## β-ZrF4(-111), reaction Zr(NMe2)3* + F* + Ga(NMe2)3(g) → Zr(NMe2)4* + GaF(NMe2)2(g) at a top Zr atom (originally bonded to 6 F), 1.80 nm² cell
HSE06-D3(BJ)//r2SCAN+rVV10 results
remark: not checked against measurements; a state may be metastable
ΔE of ligand uptake: 0.44 eV

## ZnF₂(101), reaction ZnCl* + F* + HCl(g) → ZnCl2* + HF(g) at a top Zn atom (originally bonded to 5 F), 1.32 nm² cell
ωB97M-V//r2SCAN+rVV10 results
remark: not checked against measurements; a state may be metastable
ΔE of ligand uptake: -0.29 eV

## fluorinated m-HfO₂(1̄11), F areal density 18.3 × 10¹⁴ cm⁻², reaction HfBr2* + F* + HBr(g) → HfBr3* + HF(g) at a top Hf atom (originally bonded to 6 F; already out on the surface, 6.3 Å from its lattice site), in a rebuilt form of the surface, 1.31 nm² cell
r2SCAN+rVV10 results
remark: not checked against measurements; the surface has many rebuilt forms, and lower ones may exist; the surface is metastable, as it has a lower form
ΔE of ligand uptake: 0.28 eV

## ScF₃(100) at its fivefold site, reaction Sc* + F* + CH3COOH(g) → Sc(CH3COO)* + HF(g) at a top Sc atom (originally bonded to 5 F), 1.62 nm² cell
rev-vdW-DF2//r2SCAN+rVV10 results
remark: not checked against measurements; includes a rearrangement of the surface
ΔE of ligand uptake: -0.70 eV

## CaF₂(111), reaction Ca* + F* + HNMe2(g) → Ca(NMe2)* + HF(g) at a top Ca atom (originally bonded to 7 F), 1.52 nm² cell
ωB97M-V//r2SCAN+rVV10 results
remark: not checked against measurements
ΔE of ligand uptake: 2.21 eV

## α-AlF₃(011̄2) at the hexacoordinated surface site, reaction Al* + F* + HNMe2(g) → Al(NMe2)* + HF(g) at a top Al atom (originally bonded to 6 F), 1.92 nm² cell
r2SCAN+rVV10 results
remark: not checked against measurements
ΔE of ligand uptake: 1.11 eV

## CoCl2(10-14) with one added CoCl2 unit, reaction Co(PEt3)* + PEt3(g) → Co(PEt3)2* at the added Co atom (originally bonded to 4 Cl), 1.49 nm² cell
r2SCAN+rVV10 results
remark: not checked against measurements; another spin state is close in energy
ΔE of ligand uptake: -1.33 eV

## SnF₄(001), reaction Sn* + CO(g) → Sn(CO)* at a top Sn atom (originally bonded to 6 F), 1.65 nm² cell
RPBE//r2SCAN+rVV10 results
remark: not checked against measurements; a state may be metastable
ΔE of ligand uptake: 0.13 eV

## NiF₂(110), reaction Ni(OCH3)* + F* + CH3OH(g) → Ni(OCH3)2* + HF(g) at a top Ni atom (originally bonded to 5 F), 1.20 nm² cell
RPBE//r2SCAN+rVV10 results
remark: not checked against measurements
ΔE of ligand uptake: 0.55 eV

## fluorinated rutile SnO2(110), with 9.3 F per nm², reaction Sn(tfac)2* + F* + Htfac(g) → Sn(tfac)3* + HF(g) (tfac = trifluoroacetylacetonate) at a top Sn atom (originally bonded to 5 O and 1 F), 1.29 nm² cell
RPBE//r2SCAN+rVV10 results
remark: not checked against measurements; a state may be metastable; crowded by its periodic images; sensitive to the slab's thickness
ΔE of ligand uptake: 0.76 eV

## (0001) surface of GaN with an Cl : top-Ga ratio of 3 : 4, reaction Ga* + Cl* + H(Me2amd)(g) → Ga(Me2amd)* + HCl(g) (Me2amd = N,N'-dimethylacetamidinate) at a top Ga atom (originally bonded to 3 N and 2 Cl), 1.05 nm² cell
rev-vdW-DF2//r2SCAN+rVV10 results
remark: not checked against measurements; the polar slab has an unscreened field
ΔE of ligand uptake: 0.42 eV

## pristine amorphous Al₂O₃ surface, reaction AlCl3* + NH3(g) → AlCl3(NH3)* at a top Al atom (originally bonded to 3 O), 1.11 nm² cell
HSE06-D3(BJ)//r2SCAN+rVV10 results
remark: not checked against measurements; a state may be metastable; one patch of a glass that a learned potential made
ΔE of ligand uptake: -0.91 eV

## GaF₃(011̄2) at its fivefold site, reaction Ga(tfac)2* + F* + Htfac(g) → Ga(tfac)3* + HF(g) (tfac = trifluoroacetylacetonate) at a top Ga atom (originally bonded to 5 F), 2.01 nm² cell
r2SCAN+rVV10 results
remark: not checked against measurements; a state may be metastable
ΔE of ligand uptake: 1.02 eV

## InF3(01-12), reaction In(acnac)* + F* + Hacnac(g) → In(acnac)2* + HF(g) (acnac = 4-iminopent-2-en-2-olate) at a top In atom (originally bonded to 6 F), 1.17 nm² cell
r2SCAN+rVV10 results
remark: not checked against measurements; a state may be metastable; crowded by its periodic images
ΔE of ligand uptake: -0.09 eV

## CuI(110), reaction Cu(PMe3)* + PMe3(g) → Cu(PMe3)2* at a top Cu atom (originally bonded to 3 I), 1.52 nm² cell
rev-vdW-DF2//r2SCAN+rVV10 results
remark: not checked against measurements; includes a rearrangement of the surface
ΔE of ligand uptake: -0.96 eV

## CuCl₂(001), reaction Cu* + PEt3(g) → Cu(PEt3)* at a top Cu atom (originally bonded to 4 Cl), 1.67 nm² cell
r2SCAN+rVV10 results
remark: not checked against measurements; a lower magnetic state may exist; a state may be metastable
ΔE of ligand uptake: -1.03 eV

## fluorinated anatase TiO₂(101), with 10.3 F per nm², reaction TiH2* + F* + H2(g) → TiH3* + HF(g) at a top Ti atom (originally bonded to 4 O and 2 F), 1.16 nm² cell
RPBE//r2SCAN+rVV10 results
remark: not checked against measurements; a state may be metastable
ΔE of ligand uptake: 2.34 eV

## LaCl₃(101̄0), reaction La* + N2H4(g) → La(N2H4)* at a top La atom (originally bonded to 8 Cl), 1.96 nm² cell
ωB97M-V//r2SCAN+rVV10 results
remark: not checked against measurements
ΔE of ligand uptake: -1.26 eV

## a-HfF₄, reaction HfH3* + F* + H2(g) → HfH4* + HF(g) at a top Hf atom (originally bonded to 6 F), 1.39 nm² cell
rev-vdW-DF2//r2SCAN+rVV10 results
remark: not checked against measurements; includes a rearrangement of the surface; one site of one small amorphous model
ΔE of ligand uptake: 2.09 eV

## CdF₂(111), reaction Cd* + NH3(g) → Cd(NH3)* at a top Cd atom (originally bonded to 7 F), 1.50 nm² cell
ωB97M-V//r2SCAN+rVV10 results
remark: not checked against measurements
ΔE of ligand uptake: -1.02 eV

## a-ZrF₄, reaction Zr(NMe2)2* + F* + HNMe2(g) → Zr(NMe2)3* + HF(g) at a top Zr atom (originally bonded to 6 F), 1.39 nm² cell
rev-vdW-DF2//r2SCAN+rVV10 results
remark: not checked against measurements; a state may be metastable; one site of one small amorphous model
ΔE of ligand uptake: 1.14 eV

## a-SiO₂ carrying 1.4 free OH nm⁻², reaction Si(CH3COO)* + CH3COOH(g) → Si(CH3COO)2* + H* (on O) at a top Si atom (originally bonded to 4 O), 1.45 nm² cell
HSE06-D3(BJ)//r2SCAN+rVV10 results
remark: not checked against measurements; a state may be metastable; another Si also takes a fifth neighbour, which the equation doesn't show; one patch of a glass that a learned potential made; the site is in a strained three-membered ring; the surface is metastable, as it has a lower form
ΔE of ligand uptake: -0.60 eV

## BaF₂(111), reaction Ba* + F* + CH3OH(g) → Ba(OCH3)* + HF(g) at a top Ba atom (originally bonded to 7 F), 1.48 nm² cell
RPBE//r2SCAN+rVV10 results
remark: not checked against measurements
ΔE of ligand uptake: 1.02 eV

## FeCl₂(101̄4), reaction FeI* + Cl* + HI(g) → FeI2* + HCl(g) at a top Fe atom (originally bonded to 5 Cl), 1.50 nm² cell
r2SCAN+rVV10 results
remark: not checked against measurements
ΔE of ligand uptake: -0.05 eV